First-principles data

crystal & space group & theory & remark & highest zone-center phonon [cm-1] \\
\hline
orthorhombic GeTi$_2$O$_6$ & C222 & MACE-MPA-0+D3(BJ) (machine-learned potential) & without LO-TO splitting & 936 \\